[r²SCAN] Σ17(530)[001] symmetric tilt grain boundary of fcc gold (remark: not checked against measurements): ideal fracture energy referenced to plain, relaxed crystal surfaces = 1.81 J m-2, ideal work of cleavage of the bulk crystal on the GB planes = 2.23 J m-2
[r²SCAN] the Σ43 (761)[-111] symmetric tilt grain boundary in bcc Ta (remark: not checked against measurements; may depend on the cell's size): ideal fracture energy referenced to plain, relaxed crystal surfaces = 4.43 J m-2
[r²SCAN] Fe grain boundary (bcc, Σ17, symmetric tilt, plane (530), axis [001]) (remark: not checked against measurements; r2SCAN probably overstates its magnetism): ideal fracture energy referenced to plain, relaxed crystal surfaces = 3.75 J m-2
[r²SCAN] Σ15 (5-12)[11-2] symmetric tilt grain boundary in diamond-cubic Ge (remark: not checked against measurements; may depend on the cell's size): ideal fracture energy referenced to plain, relaxed crystal surfaces = 1.64 J m-2
[r²SCAN] the (22-47) twin boundary in WC-type TaN (remark: not checked against measurements; a lower structure may exist): ideal fracture energy referenced to plain, relaxed crystal surfaces = 4.03 J m-2
[r²SCAN] the (31-44) twin boundary in hcp Zr (remark: not checked against measurements; r2SCAN puts another bulk phase lower; a lower structure may exist; may depend on the cell's size; the boundary is a wide layer): ideal fracture energy referenced to plain, relaxed crystal surfaces = 2.94 J m-2
[r²SCAN] the Σ41 (540)[001] symmetric tilt grain boundary in rock-salt TiN (remark: not checked against measurements; a lower structure may exist): ideal fracture energy referenced to plain, relaxed crystal surfaces = 3.66 J m-2
[r²SCAN] (101̄9)[12̄10] symmetric tilt grain boundary in hcp Ru (remark: not checked against measurements): ideal fracture energy referenced to plain, relaxed crystal surfaces = 4.40 J m-2, ideal work of cleavage of the bulk crystal on the GB planes = 6.20 J m-2
[r²SCAN] Σ11 (332)[1-10] symmetric tilt grain boundary in rock-salt MgO (remark: not checked against measurements): ideal fracture energy referenced to plain, relaxed crystal surfaces = 6.24 J m-2, ideal work of cleavage of the bulk crystal on the GB planes = 8.55 J m-2
[r²SCAN] Σ73 (981)[-111] symmetric tilt grain boundary in bcc W (remark: not checked against measurements): ideal fracture energy referenced to plain, relaxed crystal surfaces = 5.37 J m-2, ideal work of cleavage of the bulk crystal on the GB planes = 7.31 J m-2
[r²SCAN] Σ11 (113) twin boundary in B20 CoSi (remark: not checked against measurements; r2SCAN probably overstates its magnetism): ideal fracture energy referenced to plain, relaxed crystal surfaces = 3.36 J m-2
[r²SCAN] Σ17(530)[001] symmetric tilt grain boundary of fcc aluminum (remark: not checked against measurements): ideal fracture energy referenced to plain, relaxed crystal surfaces = 1.69 J m-2, ideal work of cleavage of the bulk crystal on the GB planes = 2.31 J m-2
[r²SCAN] Σ15 (5-12)[11-2] symmetric tilt grain boundary in diamond-cubic Si (remark: not checked against measurements; may depend on the cell's size): ideal fracture energy referenced to plain, relaxed crystal surfaces = 2.39 J m-2
[r²SCAN] Σ13 (111) twist grain boundary in fcc Ir (remark: not checked against measurements): ideal fracture energy referenced to plain, relaxed crystal surfaces = 4.14 J m-2, ideal work of cleavage of the bulk crystal on the GB planes = 5.06 J m-2
[r²SCAN] Σ21 (4-21)[11-2] symmetric tilt grain boundary in rock-salt TiC (remark: not checked against measurements): ideal fracture energy referenced to plain, relaxed crystal surfaces = 4.49 J m-2, ideal work of cleavage of the bulk crystal on the GB planes = 7.08 J m-2
[r²SCAN] (112̄1) twin in MoP (WC prototype) (remark: not checked against measurements): ideal fracture energy referenced to plain, relaxed crystal surfaces = 3.88 J m-2, ideal work of cleavage of the bulk crystal on the GB planes = 4.98 J m-2
[r²SCAN] Σ73 (661)[1-10] symmetric tilt grain boundary in fcc Cu (remark: not checked against measurements): ideal fracture energy referenced to plain, relaxed crystal surfaces = 2.96 J m-2, ideal work of cleavage of the bulk crystal on the GB planes = 3.65 J m-2
[r²SCAN] (213̄2) twin boundary in hcp Re (remark: not checked against measurements): ideal fracture energy referenced to plain, relaxed crystal surfaces = 5.96 J m-2, ideal work of cleavage of the bulk crystal on the GB planes = 7.46 J m-2
[r²SCAN] asymmetric Σ11 (995)/(3̄ 3̄ 13) [11̄0] tilt grain boundary in face-centered cubic rhodium (remark: not checked against measurements; a lower structure may exist; may depend on the cell's size): ideal fracture energy referenced to plain, relaxed crystal surfaces = 4.11 J m-2
[r²SCAN] (112̄6)[11̄00] symmetric tilt grain boundary in hcp Ti (remark: not checked against measurements; r2SCAN puts another bulk phase lower; a lower structure may exist; may depend on the cell's size): ideal fracture energy referenced to plain, relaxed crystal surfaces = 3.55 J m-2
[r²SCAN] the Σ51 (772)[1-10] symmetric tilt grain boundary in bcc Nb (remark: not checked against measurements; may depend on the cell's size): ideal fracture energy referenced to plain, relaxed crystal surfaces = 3.75 J m-2
[r²SCAN] (10-13)[1-210] symmetric tilt grain boundary in AlB2-type TiB2 (remark: not checked against measurements): ideal fracture energy referenced to plain, relaxed crystal surfaces = 5.27 J m-2, ideal work of cleavage of the bulk crystal on the GB planes = 7.96 J m-2
[r²SCAN] (112̄3)[11̄00] symmetric tilt grain boundary in hcp Hf (remark: not checked against measurements; the boundary is a wide layer): ideal fracture energy referenced to plain, relaxed crystal surfaces = 3.45 J m-2
[r²SCAN] the Σ9 (111)/(-1-15)[1-10] asymmetric tilt grain boundary in fcc Ag (remark: not checked against measurements; may depend on the cell's size): ideal fracture energy referenced to plain, relaxed crystal surfaces = 1.60 J m-2